Simulation summary

tetragonal Ca₂AlO₄ [I4/mmm] was studied in PBEsol, where its bulk modulus equals 140 GPa.